Calculated properties

Q: What does r²SCAN give for N on Si's site with added H near the interface of nitrided SiO2 on 4H-SiC(11-20) (2.3 Å into the 4H-SiC from interface 1) (remark: one site in one model; includes a wider rearrangement of the stack; the passivant doesn't stay bonded at the defect; not checked against measurements)?
A: The detachment energy of hydrogen as a free atom, with the charge state staying at 0 is 3.18 eV, the H binding energy Eb (free-atom reference, positive if bound, EF at 4H-SiC midgap) is 3.12 eV and the H removal energy referenced to the free atom at EF = Ev + Eg of 4H-SiC (positive if bound) is 3.18 eV.

Task: estimate the r2SCAN+rVV10//rev-vdW-DF2 result for H2 adsorbed on Al/Sc-terminated Al3Sc(111) precovered with 8.6 Cl per nm² (1.16 nm² cell) (remark: the same calculation in rev-vdW-DF2 missed its lab check on clean surfaces; it binds differently on the clean surface).
Answer: adsorption energy penalty vs. the clean surface (positive = weaker binding) 0.25 eV

Q: What does r2SCAN-D4//ωB97X-D3(BJ) give for the product complex of the gas-phase ligand exchange Rh(hfac)(CO)2 + AlCl3 → RhCl(CO)2 + Al(hfac)Cl2 (singlet; hfac: hexafluoroacetylacetonate) (remark: not checked against measurements)?
A: The ΔH_298 with respect to the isolated reactants is -150.6 kJ/mol.

Task: estimate the HSE06 ΔSCF on r2SCAN geometries result for an O atom (of a hydroxyl; neighbours Ga at 1.96 Å (which has 5 O), In at 2.18 Å (6 O), In at 2.60 Å (4 O); H at 0.979 Å; 0.98 Å from the defect) at interstitial H (charge -1; as a hydroxyl; nearest metals Ga at 2.5 Å, In at 2.7 Å, Ga at 3.1 Å, In at 3.2 Å and Ga at 3.2 Å) in amorphous InGaO_x (In/Ga = 1/2) (remark: a learned potential made the glass; the structure isn't a minimum in HSE06; metals trap two of the electrons, and in HSE06 such forms are almost never as stable as charge +1; includes a lasting rearrangement of the glass; without the cell's charged background, about 0.2 eV higher per unit of positive charge).
Answer: oxygen 1s core-level binding energy minus its mean value in the film without defects 0.72 eV

Task: estimate the r²SCAN result for a Zn atom (bonded to 4 O; 3.97 Å from the defect) at an O vacancy (charge 0; the missing O was bonded to 4 Zn; nearest metals Zn at 1.7 Å, Zn at 1.7 Å, Zn at 1.8 Å, Zn at 2.4 Å and Zn at 3.2 Å) in amorphous In-Zn oxide (In:Zn = 1:5) (remark: such values missed their lab check; a learned potential made the glass).
Answer: ⁶⁷Zn quadrupolar coupling constant C_Q 17.9 MHz and electric field gradient asymmetry parameter 0.41

Q: What does binary-encounter-Bethe (BEB) theory on G0W0 levels//ωB97X-D3(BJ) give for gaseous SnH2(OH) (name: dihydrido(hydroxo)tin) (remark: this method missed its lab check)?
A: The total electron ionization (EI) cross-section maximum is 6.99 Å².

Q: What does r2SCAN+rVV10//rev-vdW-DF2 give for the SiH3N(CH3)2* → N(CH3)2* + SiH3* step on Si-terminated NbSi2(10-12) already holding 7.8 CH3* per nm² (A = 1.53 nm²) (remark: the same calculation in rev-vdW-DF2 missed its lab check on clean surfaces' barriers; the saddle has no imaginary mode on a rigid slab; the surface itself rearranges; the layer rearranges into a higher form than its reference, and a lower one may exist; may include a further rebuilding of the surface; it binds differently on the clean surface)?
A: The change in apparent activation energy relative to the clean surface, both measured from the gas phase is 2.59 eV.

Q: What does GGA-PBEsol give for Ru (hcp) sigma-7 (21-30)[0001] symmetric tilt boundary containing Hf (0.61 nm² per solute atom) (remark: only its sign in r2SCAN was checked against measurements; the host has moments that may be an artifact)?
A: The Rice-Wang ΔW_sep per solute, most favorable free-surface site on either side of the fracture (< 0 embrittling) is 0.15 eV.

Task: estimate the HSE06 on r2SCAN geometries result for a Ga atom (bonded to 4 O at 1.82 to 1.88 Å) in amorphous In-Ga-Zn oxide (In:Ga:Zn = 1:3:6) (defect-free, quenched sample 7) (remark: such values missed their lab check; a learned potential made the glass).
Answer: ⁷¹Ga quadrupole coupling C_Q (eQV_zz/h) -14.7 MHz

Q: What does HSE06 on r2SCAN geometries give for an O atom (bonded to 3 Ga at 1.88 to 1.93 Å) in Ga2O3 (amorphous) (defect-free, melt-quenched sample 5) (remark: such values missed their lab check; a learned potential made the glass)?
A: The ¹⁷O NMR quadrupolar coupling parameter C_Q is 5.17 MHz.

Q: What does DD-PBE0 on HSE06 geometries give for a vacancy of P next to interstitial H in zinc-blende GaP in F-43m (charge +1, spin 1/2, about Cs symmetry, nucleus: Ga with 4 P at 2.36 to 2.38 Å, 3.87 Å from the atom with the most spin, mean of 2 alike) (remark: this charge is never the stable one; the isotropic part lacks core polarization)?
A: The Fermi contact term for ⁶⁹Ga is 69.9 MHz and the axial hyperfine coupling constant b of ⁶⁹Ga (with A∥ = a + 2b) is 3.30 MHz.

Task: estimate the HSE06 ΔSCF on r2SCAN+rVV10 geometries result for a surface O atom (bonded to H and Si, and to Mo of the adsorbate; 0.1 Å below the adsorbate-free surface's top heavy atom; one of 2 alike) beside reacted MoO2Cl2 (split into Cl2MoO (on O) and O (on Si)) on OH-terminated Si(111) (one OH per surface Si atom) (0.87 nm⁻² coverage) (remark: its lab check passed, but had no case like this; an idealized termination; other products may be lower).
Answer: binding energy Eb of the oxygen 1s level with respect to the vacuum level of the surface without adsorbates (calibrated to one measured line) 536.83 eV

Task: estimate the ωB97M-V/SMD//B3LYP-D4 result for aqueous-phase Si–N bond cleavage by H2O in the silicon nitride model cluster SiF3-NHSiF3 (associative pathway in pure water, 3 extra explicit H2O) (remark: this method missed its lab check; ωB97M-V's Si-N barriers are far below those from measured etch rates).
Answer: Gibbs energy of activation at 25 °C taken as the largest increase from the reactants or any preceding minimum 35.0 kJ/mol and log₁₀(k_TST/s⁻¹) per bond (pure H₂O, 25 °C) 6.7

Q: What does LAK on r2SCAN geometries give for SnO2 (P42/mnm) with Se on 3.12% of the O sites (1.7×10²¹ cm⁻³) (periodic array of neutral dopants, at the undoped r2SCAN lattice, site symmetry m, no spin-orbit coupling) (remark: not checked against measurements; another form is close in energy, and other methods may prefer it)?
A: The dopant scattering strength for electrons 1.90 eV from the band edge at scattering vector 0.82 Å⁻¹, as rms matrix element times cell volume is 41 eV Å³.

Q: What does r2SCAN on HSE06 geometries give for Mg on Hf's site next to a vacancy of O in HfO2 in Pca21 (charge +1, spin 1/2, on the O site with 3 Hf at a mean 2.10 Å, about C1 symmetry, nucleus: O with 1 Mg at 2.06 Å and 3 Hf at 2.10 to 2.21 Å, 2.86 Å from the atom with the most spin) (remark: this charge is never the stable one; the electron may be partly the host's own; in a test radical the isotropic part was over 25% off the all-electron value)?
A: The isotropic part of the ¹⁷O hyperfine tensor is -4.74 MHz and the electron–nuclear dipolar coupling constant T for ¹⁷O (A∥ = A_iso + 2T) is -4.69 MHz.

Q: What does TASK on r2SCAN+rVV10 geometries give for a shorted capacitor of polar (Pca21) Hf0.5Zr0.5O2 (001) on Ti-ended TiN(111) and under Ta(110) (8 cation planes thick, ordered alloy, rock-salt TiN and bcc Ta strained to fit the film, abrupt single-domain model, polarization counted from cubic fluorite, at the top electrode) (remark: the same calculation in r2SCAN+rVV10 missed its lab check; includes any change in the interface's bonding)?
A: The electron barrier change ΔΦn upon polarization switching (away from the electrode minus toward it) is -0.75 eV.

Task: estimate the r2SCAN+rVV10 result for one adsorbed Ge atom on the bare (110) surface of NiAl.
Answer: shortest adatom–Ni bond length at the global-minimum site 2.36 Å, adatom height at the lowest-energy site, relative to the outermost atom of the clean surface 1.78 Å, Bader charge q in the most favorable site -0.16 e and absolute value of the Hirshfeld-projected spin moment on the adatom, most stable site 0.00 μB

Task: estimate the HSE06 ΔSCF on r2SCAN+rVV10 geometries result for an F atom (bonded to Ge of the surface; accepting an H bond from O) of reacted XeF2 (split into Xe (with no bond to the surface), F (on Ge) and F (on Si)) on (100) surface of Si0.5Ge0.5 with each dimer capped by OH at silicon and H at germanium, the groups alternating sides along the row (0.82 nm⁻² coverage) (remark: its lab check passed, but had no case like this; one random arrangement of the alloy; other products may be lower).
Answer: binding energy Eb of the fluorine 1s level with respect to the vacuum level of the surface without adsorbates (calibrated to one measured line) 688.87 eV

Task: estimate the r²SCAN result for the bound F–vacancy pair, with the vacancy on the Hf site, in hafnium monocarbide in Fm-3m (F adjacent to 5 Hf and 1 C, with off-site displacement of host C) (remark: not checked against measurements; the lone vacancy reconstructs, with host C displaced off the lattice sites).
Answer: ZPE-uncorrected E_bind(F_i–vacancy) with attraction taken as positive 5.65 eV and interstitial F–vacancy binding energy including zero-point energy (positive = attractive) 5.66 eV

Q: What does HSE give for C on N's site next to N on O's site in Si2N2O in Cmc21 (charge -1, spin 1/2, about C1 symmetry, nucleus: Si with 4 N at 1.62 to 1.77 Å, 4.38 Å from the atom with the most spin)?
A: The net spin within the atom's Voronoi cell is 0.009 electrons, the spin-up minus spin-down s occupation in the atom's PAW sphere is 0.003 electrons, the site-projected net spin of p character (PAW sphere) is 0.005 electrons and the integrated d spin density inside the atomic PAW sphere is 0.002 electrons.

Task: estimate the r2SCAN on HSE06 geometries result for interstitial Ni in alpha-Al2O3 in R-3c (charge +3, spin 1/2, about Ci symmetry, nucleus: Al with 6 O at 1.80 to 1.98 Å and 1 Ni at 2.28 Å, 2.28 Å from the atom with the most spin, mean of 2 alike).
Answer: e²qQ/h of ²⁷Al -1.14 MHz and net spin within the atom's Voronoi cell -0.002 electrons

Task: estimate the HSE06 on r2SCAN geometries result for an O atom (bonded to 1 Ga and 2 Zn; 3.97 Å from the defect) at interstitial H (charge +1; as a hydroxyl; nearest metals Zn at 2.4 Å, Ga at 2.4 Å, Zn at 2.4 Å, Ga at 2.6 Å and Zn at 3.0 Å) in amorphous GaZnO_x (Ga/Zn = 1/1) (remark: such values missed their lab check; a learned potential made the glass).
Answer: ¹⁷O NMR quadrupolar coupling parameter C_Q 5.23 MHz

Q: What does r2SCAN+rVV10 give for the ligand transfer F* + Al(CH3)3 → CH3* + AlF(CH3)2, which hands CH3 to a top La atom (originally bonded to 9 F; already with 2 CH3 in place of as many F) on LaF3 (0001) (cell area 1.33 nm²)?
A: The ZPVE correction to the activation barrier from the adsorbed state is 0.01 eV, the zero-point vibrational energy correction to the TS energy, with separated reactants as the zero of energy is 0.07 eV and the ΔZPE_ads (before reaction) is 0.06 eV.

Task: estimate the HSE06-D3(BJ) on r2SCAN+rVV10 geometries result for a bilayer of H-WSeTe (Te-W-Se from the bottom) on H-WSeTe (Se-W-Te from the bottom) midway between AbA BaB and AbA CbC stacking (registry given bottom first, anions in caps) (remark: not checked against measurements; sensitive to the layer spacing, which this method didn't relax).
Answer: energy difference ΔE with respect to the AbA BaB stacking order 78.28 meV per unit cell